Simulation summary

PET-OMAD-S (machine-learned potential) gives TiIrRhPt in Pmmm (+1.5% uniaxial strain along [100]) a volume of 14.2 A^3/atom.